Simulation summary

| crystal | space group | method | surface energy [J/m²] |
|---|---|---|---|
| hexagonal Hf4GaN2(20-21) surface | P6_3/mmc | DFT-r2SCAN | 1.94 |